r2SCAN predicts that rhombohedral Y8GaAs3Se4 [R-3m] has a computed band gap of 0.00 eV.